Computed values

compound; space group; system; functional; remark; result
MoNbSe3Te; P3m1, no. 156; -; PBE+D3(BJ); -; Fermi-level density of states 0.889 states/eV per atom
AlRuTaTi; P4mm, no. 99; using the TiTaRuCo cell parameters; SCAN; -; "DOS within ~0.2 eV of EF 0.963 states/eV per atom; average vF 1.928 10⁵ m/s"
Ge2Si2TaZr; C2, no. 5; -; SevenNet-0 (machine-learned potential); -; K0 142 GPa
O3W; Pm-3m, no. 221; +1.5% biaxial strain parallel to (110), zero out-of-plane strain; PBE; without LO-TO splitting; ω_max(Γ) 545 cm-1
Bi2MgO6Ti; R3, no. 146; -; LDA; -; me* 0.88 m_e
InGaAl2Se6; P-3m1; +3% biaxial strain in the (10-10) plane; PBEsol+D3(BJ); -; DOS within ~0.2 eV of EF 0.363 states/eV per atom
C2GaGeRe4Y2; Amm2, no. 38; -; SCAN; -; DOS within ~0.2 eV of EF 0.381 states/eV per atom
ordered NiGe0.5Si0.5; Pmn2_1, no. 31; biaxial ε∥ = -1%, (001) plane; PBEsol; -; "maximum distance from Ge to its first-shell neighbors 2.718 angstrom; strain along the (001) plane normal 1.129 %"
O8V2Zn3; Cmce, no. 64; -; PBE+U; -; ΔEf -2.08 eV per atom
ordered LiTa0.5Nb0.5O3; R3, no. 146; +2.25% biaxial strain parallel to (0001), zero out-of-plane strain; PET-OMat-S (machine-learned potential); -; "energy difference ΔE with respect to the unstrained lattice 8.026 meV atom⁻¹; mean in-plane stress σ∥ (positive = tensile) 4.813 GPa"
BiS3Sb; -; 2D slab, both in-plane lattice constants changed by +1.6%; optB88-vdW; -; mean in-plane stress (σxx + σyy)/2 (negative in compression) 1.451 N/m
GeS6TaV; -; 2D slab, uniaxially strained in-plane by +6%, normal to a shortest lattice vector, remaining dimensions unchanged; SCAN; -; electron affinity 5.55 eV